Calculated properties

According to DFT-r2SCAN, the (100) surface of Pb3Sn2SeTe4 [I4/mmm] (4.5 Å film) has a surface formation energy of 0.2 J/m2.
According to DFT-PBEsol, the (112̄0) face of Pt₂Pd₇ [P3̄1m] (t_film = 7.1 Å) has a surface formation energy of 2.0 J/m2.
According to HSE12, the (110) face of TaPdZn₂ [P4/mmm] (t_film = 8.1 Å) (remark: doubtful: it includes the strain energy of another functional's geometry) has a surface formation energy of 1.8 J/m2.
At the HISS level, the (101) face of Zr₄GeSi [P4/mcc] (t_film = 6.2 Å) (remark: doubtful: it includes the strain energy of another functional's geometry) shows a surface formation energy of 2.2 J/m2.
According to DFT-r2SCAN, the (010) face of Cs₂SrZn₂Se₄ [C2/m] (t_film = 4.2 Å) has a surface formation energy of 0.4 J/m2.
At the DFT-HSE06 level, the (0001) face of TiZn₆ [R3̄m] (t_film = 13.8 Å) (remark: doubtful: it includes the strain energy of another functional's geometry) shows a surface formation energy of 1.1 J/m2.
According to PET-OMat-S (machine-learned potential), the (110) face of La₃Pt₂Si₄ [C2/m] (t_film = 7.8 Å) has a surface formation energy of 1.1 J/m2.
According to PBEsol+SOC, the (110) surface of CoPtCu2 [P4mm] (3.8 Å film) has a surface formation energy of 2.2 J/m2.
According to HSEsol, the (10-11) surface of Ru2Pt3 [R-3m] (4.7 Å film) (remark: doubtful: it includes the strain energy of another functional's geometry) has a surface formation energy of 2.6 J/m2.
At the MEAM (force field) level, the (112̄0) face of PdNi [P3m1] (t_film = 4.0 Å) shows a surface formation energy of 1.6 J/m2.
At the MACE-MPA-0 (machine-learned potential) level, the (11-20) surface of KBiSe2 [R3m] (8.4 Å film) shows a surface formation energy of 0.3 J/m2.
At the DFT-r2SCAN level, the (110) surface of CaYRh2 [P4/mmm] (9.5 Å film) shows a surface formation energy of 1.3 J/m2.
According to DFT (LDA), the (001) face of CoNi₄ [I4/m] (t_film = 6.9 Å) (remark: doubtful: it includes the strain energy of another functional's geometry) has a surface formation energy of 3.2 J/m2.
At the DFT-PBEsol level, the (100) face of Y₂Pd₂Au [P4/mbm] (t_film = 14.8 Å) shows a surface formation energy of 1.3 J/m2.
At the vdW-DF level, the (100) face of Ag₃PTe₄ [Pmn2₁] (t_film = 8.7 Å) (remark: doubtful: it includes the strain energy of another functional's geometry) shows a surface formation energy of 0.2 J/m2.
According to r²SCAN+SOC, the (100) face of Ta₃Ge₂ [P4/mbm] (t_film = 13.6 Å) has a surface formation energy of 2.1 J/m2.